clean Mo(110) compared with amorphous SiO<sub>2</sub> with an OH density of 4.1 nm⁻², initial uptake of bis(tert-butylimido)bis(dimethylamido)molybdenum after the inhibitor butylphosphonic acid (100 Pa; a full layer wherever it stays), at 10 Pa precursor by transition-state theory on optB88-vdW//r2SCAN+rVV10 (no better than guessing on published processes) (remark: r2SCAN+rVV10 missed its lab check on sticking probabilities; first steps on ideal surfaces, not a film's selectivity; one patch of a glass that a learned potential made; the slab has a lower form; this approach missed its lab check on selectivity; uptake on Mo(110) is rough; uptake on SiO2 is rough) -> log10 of the uptake rate on Mo(110) over that on SiO2 (150 °C) -52.0, log10 of the uptake rate on Mo(110) over that on SiO2 (250 °C) -43.8